Crystal, Symmetry, Case, Method, Remark, Result, experimental value
Zr3C2, C2/m, -, r2SCAN, -, formation energy -0.8 eV per atom, -
PbMgF4, Cmc2_1, -, r2SCAN+rVV10, -, density 6.41 g/cm³; energy above competing phases 16 meV/atom; cohesive energy 4.63 eV/atom, -
Ti11O18, P1, -, r2SCAN+rVV10, -, shear modulus 86 GPa; Young's modulus 226 GPa, -
BaGaN, C2/m, -, HSE06, -, formation energy -0.5 eV per atom, -
Pd3Se, Cmcm, -, r2SCAN+rVV10, -, net magnetic moment 0.0 μB per atom, -
Fe7Ni2, P-3m1, interstitial Ne, r2SCAN, with the framework broken, binding energy of one added Ne atom -7.88 eV, -
Sb3AsTe6, R3m, -, r2SCANh, -, volume 33 Å³ per atom, -
Ba24Sr11ScO36, Pmm2, (001) surface, r2SCAN, -, surface energy 0.4 J/m², -
ZrAl4C4, P-3m1, -, r2SCAN, -, volume 12 Å³ per atom, -
Be2PbSiP4(103) surface, I-4, -, r2SCAN, -, surface energy 0.9 J/m², -
1T-ZrTe2, P-3m1, -, r2SCAN+rVV10, -, elongation of the equilibrium shape 1; flatness of the equilibrium shape 3.25; share of the equilibrium shape on its main form of face 54 %; mean surface energy of the equilibrium shape 0.35 J/m²; formation energy of a 5 nm particle -0.946 eV per atom; sphericity of the equilibrium shape 0.74, -
Ba8Zn15BeO24, Fmm2, (110) surface, r2SCAN, -, surface energy 1.0 J/m², -
Sc5MgCo4, P4/mmm, -, r2SCAN, -, bulk modulus 79 GPa, -
wurtzite InAs, P63mc, (10-10) surface, r2SCAN+rVV10, -, surface energy 0.6 J/m², "InAs (F-43m): surface energy = 0.43 J/m² (single crystal, (110) face, indentation)"
Zr2Ni3Si, P63/mmc, "(0001) surface, no spin", PBEsol, -, surface energy 2.1 J/m², -
LiTa3O8, P21/c, Ru on Ta's site, "r2SCAN, against HSE06's band edges", -, "defect's donor level, below the conduction-band bottom 3.47 eV; defect's acceptor level, above the valence-band top 2.96 eV; defect's deepest level, from the nearer band edge 2.25 eV", -
wurtzite CdS, -, -, DD-RSH-CAM, -, calculated band gap by DD-RSH-CAM 2.87 eV, band gap = 2.42 eV (hexagonal)
Pd2AgAu(10-17) surface, R3m, -, RPBE, -, surface energy 0.9 J/m², -
Sr3Ga2O6, P2_1/c, -, r2SCAN, -, volume 16 Å³ per atom, -
V2TcRu(110) surface, Fm-3m, -, r2SCAN, -, work function 4.8 eV, -
NiPt4, I4/m, -, r2SCAN, -, calculated band gap 0.0 eV, -
Y3CoO6, Cmc2_1, -, r2SCAN+rVV10, -, formation energy -3.3 eV per atom, -
La2Ti2O7, P2_1, chlorine in an interstitial position, "r2SCAN, against HSE06's band edges", -, "defect's donor level, below the conduction-band bottom 2.42 eV; defect's acceptor level, above the valence-band top 2.06 eV; defect's deepest level, from the nearer band edge 2.06 eV", -
Zn2TiO4, Imma, -, r2SCAN, -, density 5.34 g/cm³; energy above competing phases 31 meV/atom; cohesive energy 5.05 eV/atom, "Zn2TiO4 (spinel, Fd-3m): density = 5.32 g/cm³ (X-ray density)"
Cd(C4H3O2N2)Cl·H2O, P21/c, -, r2SCAN+rVV10, -, net magnetic moment 0.0 μB per atom, -
Mn3Fe2Ge3(10-12) surface, P6_3/mcm, slab: large, r2SCAN, -, adsorption energy of O by r2SCAN -0.635 eV, -
ZnGaON, Pmc2_1, -, HSE06, -, formation energy -1.0 eV per atom, -
HfVSi, P4/nmm, -, r2SCAN, -, volume 16 Å³ per atom, -
Cu2BeGeS4, I-42m, -, r2SCAN, -, density 4.08 g/cm³; energy above competing phases 26 meV/atom; cohesive energy 4.00 eV/atom, -
NiIrGe2(101) surface, Pmn2_1, -, RPBE, -, adsorption energy of H by RPBE -0.26 eV; adsorption energy of S by RPBE -0.91 eV; adsorption energy of H less that of S by RPBE 0.65 eV, -
Ni7MnO16, P-3m1, -, r2SCAN+U+rVV10, -, formation energy -0.8 eV per atom, -
Sr2AlGe3(201) surface, Pnma, -, r2SCAN, -, surface energy 0.7 J/m², -